Calculated properties

Formula, Symmetry, Functional, RPA formation energy [eV per atom]
tetragonal HfPaN2, P4/mmm, the RPA on formation and cohesion (on r2SCAN's orbitals), -1.62